First-principles data

## a-SiO2 terminated by OH at an areal density of 4.1 nm⁻², band of the antisymmetric C-H stretch of CH3 bonded to N (the higher in wavenumber of 2 such; 3 modes per cell) at the reacting site before the step O-H* + O-Hf(NEtMe)3* → (O)2Hf(NEtMe)2* + HNEtMe (earlier: Hf(NEtMe)4 binds at O-H and loses NEtMe as HNEtMe), A_cell = 1.5 nm²
PBEsol results
remark: not checked against measurements; one small patch, and a learned potential made the glass; rough, from few k-points
infrared intensity per cell, sum of the two in-plane polarizations: 12 km/mol

## β-Si3N4(0001) with 6.0 NH2/nm² and 6.0 NH/nm², band of the rock of NH2 bonded to Si (the lower in wavenumber of 2 such; one mode per cell) at the reacting site after the step N-MoF5* + N2H4 → N-MoF4(NHNH2)* + HF (earlier: MoF6 binds at N-H and loses F as HF; one surface proton had also moved), A_cell = 1.5 nm²
rev-vdW-DF2 results
remark: not checked against measurements; the product may have lower forms; less sure, as it couples to atoms that were held
infrared intensity per cell for polarization perpendicular to the surface: 0.5 km/mol

## bare silicon (001) surface with a 2×1 reconstruction, band of the bend of SiH bonded to three Si (2 modes per cell) at the reacting site after the step GeH4(g) → GeH3* + H* (at neighbouring atoms of two dimers in one row (bare Si and bare Ge)), A_cell = 2.4 nm²
PBEsol results
remark: not checked against measurements; the product may have lower forms
infrared intensity per cell for polarization perpendicular to the surface: 0.1 km/mol